First-principles data

Hg4S2SeTe in No. 156 by Stillinger-Weber (force field) → elastic tensor component C44 17.43 GPa, polycrystalline Poisson's ratio ν (Hill average) 0.352, aggregate compressional wave velocity V_P 3.124 km/s, v_t (polycrystal) 1.493 km/s, Debye temperature from elastic constants 165.2 K
wurtzite SiGe in No. 186 by DFT (PBEsol) → E_form 0.03 eV/atom